Y2NiCu(110) slab (#225)
functional: RPBE
RPBE ΔE_ads(*H): -0.62 eV

LiScTe2 (#164)
functional: r²SCAN+rVV10
cell volume per atom: 25.5 Å³ per atom

PbYCuS3 (#62)
functional: r²SCAN+rVV10, averaged at 300 K
⟨m_h*⟩: 1.84 m_0

CrBe3(100) slab (#221), non-spin-polarized
functional: DFT (PBE)
surface energy σ: 3.16 J/m²

(111)-oriented silicon strained by −3% and fully capped with CH3 and SiH3 groups in a 2:1 ratio
functional: DFT (PBEsol)
remark: counted from the hydrogen-terminated face
surface stress change: -0.691 N/m

Nb5Sn3Ge (#193)
functional: a learned potential, on a structure that the potential relaxed and DFT didn't
volume after relaxation with a machine-learning interatomic potential instead of DFT: 18.37 Å³ per atom
energy of formation ΔE_f from a machine-learned interatomic potential at the geometry optimized with that potential rather than DFT: -0.317 eV atom⁻¹
machine-learned force field energy above the hull of competing phases (MLFF-optimised geometry, not optimised by DFT): 36 meV/atom

LaCoSi2(110) slab (#63)
functional: RPBE
RPBE ΔE_ads(*H): -0.30 eV

ZnTe doped to 10^18.3 cm⁻³ with arsenic, grown at 1000 °C in 10^−1 bar of hydrogen with the anion chemical potential a fraction 0.45 of the way from the anion-poor to the anion-rich limit, and subsequently annealed at 500 °C
functional: HSE (33% exact exchange) defect energies in mass action
log₁₀(p/cm⁻³): 18.13

Rb2CuHS2 (#11)
functional: r²SCAN+rVV10
net spin moment: 0.00 Bohr magnetons per atom

Sm2O3 (samarium(III) oxide) (#167)
functional: hybrid DFT (HSE06)
remark: 4f levels left out
calculated lowest direct bandgap: 5.86 eV
lab value: Sm2O3 (cubic, Ia-3): band gap = 5.0 eV

WS2:Nb (N_Nb = 10^20.6 cm⁻³, T_growth = 1100 °C, anion share = 0.75)
functional: VASP (PBEsol)
log₁₀(p/cm⁻³): 20.60
acceptor transition level relative to the VBM: 0.110 eV
solute supersaturation Δμ: -0.235 eV

NbMo2Re (#71)
functional: r²SCAN+rVV10
net spin moment: 0.00 Bohr magnetons per atom

SmCoO3 (samarium cobalt oxide) (#62)
functional: DFT (r2SCAN)
incompressibility: 209 GPa

BaY2PtO5 (#127)
functional: TASK
calculated energy gap: 3.40 eV

NiCuBe6 (#187)
functional: DFT (PBE)
net spin moment: 0.00 Bohr magnetons per atom

Cd4SiTe6 (#9)
functional: r²SCAN+rVV10
cell volume per atom: 32.3 Å³ per atom